Computed values

G₀W₀@r²SCAN + r²SCAN relaxation energies predicts that gold on the silicon site in orthorhombic disilicon dinitride oxide [Cmc2₁] (remark: spin-orbit coupling matters here, and is left out; less sure for a partly filled d or f shell; the host's gap may be too narrow; a doubtful quasiparticle; not converged with the cell's size; not checked against measurements) has a (0/-1) CTL above the VBM of 2.52 eV.
r²SCAN gives off-center Cl on the Ti site in orthorhombic titanium disilicide [Cmcm] (remark: not checked against measurements) a formation energy above that of the most favorable Cl site, at the Ti-rich extreme where the formation energy of a native defect falls to zero of 3.81 eV, a formation energy above that of the most favorable Cl site, at the Si-rich extreme where the formation energy of a native defect falls to zero of 0.16 eV and a relative formation energy of Cl (most stable site = 0) at chemical potentials midway between the two limits of 1.99 eV.
rev-vdW-DF2 predicts that the reaction CH2NH2* → CH2NH* + H* on Si-terminated tetragonal MoSi2(112) (remark: not checked against measurements) has a reaction energy with each species adsorbed separately of -0.22 eV.
r²SCAN predicts that cubic cadmium(II) telluride [F4̄3m] (stretched along [111], otherwise unconstrained) has an E_strain at tensile strain ε = 1% of 0.6 meV atom⁻¹, an E_strain at tensile strain ε = 2.5% of 3.5 meV atom⁻¹, an E_strain at tensile strain ε = 5% of 14.1 meV atom⁻¹, an E_strain at tensile strain ε = 7.5% of 31.4 meV atom⁻¹, an E_strain at tensile strain ε = 10% of 55.1 meV atom⁻¹ and an E_strain at tensile strain ε = 12.5% of 84.1 meV atom⁻¹.
a collision-limit estimate on ωB97M-V//PBE0-D3(BJ) gives the gas-phase reaction MgCl(hmds) → MgCl + hmds (hmds: bis(trimethylsilyl)amido) (remark: not checked against measurements) an upper-limit estimate of log10(k_∞ / s⁻¹) at T = 200 °C of -25.6, an upper-limit estimate of log10(k_∞ / s⁻¹) at T = 300 °C of -17.9 and an upper-limit estimate of log10(k_∞ / s⁻¹) at T = 400 °C of -12.5.
scalar-relativistic PBE0 gives a pair of neutral Co and Re atoms in vacuum (state: lowest found, energy reference: free atoms) (remark: not checked against measurements; lacks spin-orbit coupling, which matters here) an interaction potential at an internuclear distance of 1.6 Å of 4.829 eV, an interaction potential at an internuclear distance of 1.8 Å of 1.069 eV and an interaction potential at an internuclear distance of 2 Å of -0.685 eV.
optB88-vdW//rev-vdW-DF2 predicts that the dissociation of adsorbed Mo(PF₃)₂ into adsorbed Mo(PF₃) and PF₃ on the Si-terminated Mo₃Si(110) surface (remark: this method puts whole depositions too far uphill) has a reaction energy with each species adsorbed separately of 0.07 eV.
HISS predicts that oxygen interstitial close to the amorphous HfO₂/amorphous In₃GaZn₂O₈ interface (5.8 Å into the amorphous In3GaZn2O8 from interface 2, bonded to 1 O at charge +2, bonded to 1 Ga + 2 In + 1 Zn at charge -2) (remark: one site in one model; includes a wider rearrangement of the stack; the defect moves or rebonds away from this site; not converged with the cell's size; the same calculation in HSE06 missed its lab check) has a defect effective U parameter centered on charge state +1 of -0.94 eV.
r²SCAN ΔSCF on r²SCAN+rVV10 geometries gives a C atom (in CH4AlO; bonded to 3 H and Al) of the adsorbed product of the step O-AlMe2* + H2O → O-AlMe(OH)* + CH4 (earlier: AlMe3 monomer binds at O-H and loses Me as CH4) on (101) face of alpha-cristobalite SiO₂ carrying 4.9 hydroxyls per square nanometre as single silanols (adsorbate coverage of 0.61 per nm²) (remark: not checked against measurements; the product may have lower forms) a C 1s core-level shift (CLS) referenced to C coordinated by 3 H and Al in the free AlMe3 molecule of -0.34 eV, an initial-state contribution to the C 1s core-level shift relative to C bonded to 3 H and Al in gas-phase AlMe3 of 0.13 eV and a final-state (screening) part of the C 1s shift (relative to C bonded to 3 H and Al in gaseous AlMe3) of -0.47 eV.
rev-vdW-DF2 predicts that Mo(NMe2)4 adsorbed on bare W(110) (adsorbed without dissociation, 0.88/nm²) (remark: partly dissociated, with a bond stretched by over 18%; at best metastable, as a reacted form is lower in r2SCAN+rVV10) has a shortest bond from adsorbate Mo to surface W of 2.62 Å.
ωB97M-V//r²SCAN+rVV10 gives the reaction O-[C3H9Si]* + Mo(MeCp)(CO)2(NO) → O-Mo(CO)2(NO)* + [C3H9Si]MeCp (Mo(MeCp)(CO)2(NO) = dicarbonyl(methylcyclopentadienyl)(nitrosyl)molybdenum) at a full inhibitor layer of (dimethylamino)trimethylsilane (bound by SiMe3(NMe2) + H* → SiC3H9* + C2H7N; 2.7 per nm²) on amorphous Al₂O₃ surface bearing 7.2 OH groups per nm² (1.11 nm² of surface per supercell) (remark: not checked against measurements; one patch of a glass that a learned potential made; the slab has a lower form) a transition-state energy relative to the separated reactants of 2.48 eV, an activation energy E_a referenced to the adsorbed state of 3.34 eV, a reaction energy before product desorption, relative to the separated reactants of 1.44 eV and an overall energy change of reaction from isolated reactants to isolated products of 2.56 eV.
transition-state theory on optB88-vdW//r²SCAN+rVV10 gives the reaction OH* + benzotriazole → C6H4N3* + H2O on amorphous HfO2 with 6.7 OH per nm² (1.19 nm² cell, gas at 10 Pa) (remark: r2SCAN+rVV10 missed its lab check on sticking probabilities; a lower path may exist; one patch of a glass that a learned potential made; other bonds change too) an Arrhenius activation energy referenced to the adsorbed state at 250 °C of 0.34 eV, a log k (base 10, k in s⁻¹) for the surface reaction from the adsorbed state at 250 °C of 10.1 and a log10 of the forward rate per site in s⁻¹ at 250 °C, ignoring the reverse reaction of 4.3.
LAK on r²SCAN geometries predicts that an In atom (bonded to 6 O at 2.11 to 2.25 Å) in amorphous indium-gallium oxide (1:1 In:Ga) (no defects, quench #1) (remark: such values missed their lab check, which had only other elements; a learned potential made the glass) has a quadrupole coupling constant C_Q of ¹¹⁵In of -140 MHz.
DD-RSH-CAM gives interstitial Au in ZrO2 [P42/nmc] (remark: this charge state isn't settled) a r_min(Au–O), charge state q = +4 of 1.96 Å, a r_min(Au–O), charge state q = +3 of 1.94 Å, a r_min(Au–O), charge state q = +1 of 2.29 Å and a r_min(Au–O), charge state q = -3 of 2.32 Å.
r²SCAN+rVV10//rev-vdW-DF2 gives chlorine abstraction from CpTiCl3* by AlI₂* yielding CpTiCl2* and AlClI₂* on the Al-terminated (110) surface of Al₃Ti (remark: this method puts whole depositions too far uphill; may include the slab's own magnetism) a reaction energy with each species adsorbed separately of -0.99 eV.
DD-r²SCAN predicts that rhenium on the gallium site in gallium mononitride (most favourable atomic arrangement for each defect charge) (remark: not checked against measurements) has a ΔV_rel (q = +1, E_F = E_V) of 4.2 Å3, a charge-state +1 relaxation volume, Fermi level pinned to the conduction band edge of 10.3 Å3, a dΔE_f/dε for (001) in-plane biaxial strain (positive in tension), q = +1, ε_F = 0 at the VBM of -152 meV/%, a strain derivative of the defect formation energy for uniaxial stress along [100] (tensile strain positive), charge state +1, E_F at the VBM, minimum over defect orientations of -61 meV/% and an upper limit over orientations of the formation energy vs. tensile strain slope, uniaxial stress along [100], charge +1, Fermi energy at the valence band edge of -46 meV/%.
HSE gives Pd on Ga's site in beta-Ga2O3 [C2/m] (in its lowest form at each charge) (remark: the supercell may bias an open shell's anisotropy; not checked against measurements) a defect level E(0/-1) − E_v, hydrostatic strain with ΔV/V₀ = -1.5% of 3.214 eV, a defect level E(0/-1) − E_v, hydrostatic strain with ΔV/V₀ = +1.5% of 3.054 eV, an ε(0/-1) − E_VBM at -2% biaxial (001) strain of 3.287 eV, an ε(0/-1) − E_VBM at +2% biaxial (001) strain of 2.859 eV, a defect level E(0/-1) − E_v, uniaxially stressed along [100] to -1% strain of 3.175 eV and a defect level E(0/-1) − E_v, uniaxially stressed along [100] to +1% strain of 3.091 eV.
rev-vdW-DF2 with HSE06 band edges gives La on Ge's site in alpha-GeSe [Pnma] (with the pure elements as reservoirs) (remark: not converged with the cell's size; not checked against measurements) a defect formation energy with E_F halfway between the VBM and CBM of -3.68 eV and a favoured charge state with the Fermi energy at the middle of the band gap of 1 e.
CCSD(T)//ωB97X-D3(BJ) predicts that gaseous MoCl2(NH2) (name: amidodichloromolybdenum) (remark: not checked against measurements) has a vertical ionization energy of 8.56 eV, a first adiabatic ionization energy of 8.28 eV, an EA_v of 1.08 eV, an AEA of 1.52 eV and an anion vertical electron detachment energy (VEDE) of 2.64 eV.
HSE06 on r²SCAN geometries gives an O atom (bonded to 3 Zn at 1.85 to 1.94 Å) in amorphous 1:3:6 indium-gallium-zinc oxide (no defects, quench #3) (remark: such values missed their lab check; a learned potential made the glass) a ¹⁷O quadrupolar coupling constant C_Q of 4.90 MHz.
HSE06-D3(BJ)//r²SCAN+rVV10 predicts that the reaction Si-H* + Hf(MeCp)2Me2 → Si-Me* + HfH(MeCp)2Me (Hf(MeCp)2Me2 = dimethylbis(methylcyclopentadienyl)hafnium) on Si(100)-(2×1):H with one H per dimer atom (1.18 nm² of surface per supercell) (remark: r2SCAN+rVV10 missed its lab check on barriers) has a transition-state energy relative to the separated reactants of 0.31 eV.
LAK on r²SCAN geometries predicts that an O atom (bonded to 1 In, 1 Ga and 2 Zn; 3.70 Å from the defect) at an O vacancy (charge +2; the missing O was bonded to 1 In and 2 Zn; nearest metals Zn at 2.6 Å, Zn at 2.7 Å, In at 3.1 Å, Zn at 3.5 Å and Ga at 3.6 Å) in amorphous InGaZnO₄ quenched at 270 K/ps (remark: such values missed their lab check; a learned potential made the glass; includes a lasting rearrangement of the glass) has a ¹⁷O quadrupolar coupling constant C_Q of 1.25 MHz.
HSE06 + Boltzmann transport with a constant mean free path predicts that tetragonal PtPb₃Bi [P4₂/mnm] (r2SCAN lattice parameters and atomic positions) (remark: not checked against measurements; without dispersion, so weakly bound layers or chains may lie too far apart) has a transverse ordinary magnetoresistance Δρ/ρ_0 (three-axis mean, B × mean free path = 100 T·nm) of 6.3 %, a transverse ordinary magnetoresistance Δρ/ρ_0 (three-axis mean, B × mean free path = 1000 T·nm) of 110 %, a longitudinal orbital MR (three-axis average, field × mean free path = 100 T nm) of 2.7 % and a longitudinal orbital MR (three-axis average, field × mean free path = 1000 T nm) of 36 %.
r²SCAN on r²SCAN+rVV10 geometries predicts that the adsorbed product of the step SiMe3(NMe2) → SiMe3* + NMe2* on pristine p(2×2)-reconstructed Ge(100) with buckled dimers (adsorbate coverage of 0.78 per nm²) (remark: the product may have lower forms) has a vacuum level (VL) shift due to the adsorbate, referenced to the adsorbate-free surface of -0.53 eV.